Computed values

Within r2SCAN, monoclinic wolframite-type CuWO4 is found to have a magnetization M of 0.0 μ_B/atom. S12 Sn2 Ti5 [No. 12] was studied in r²SCAN+rVV10, where its density equals 3.60 g/cm^3 and its cohesive energy (E_coh) equals 4.88 eV/atom.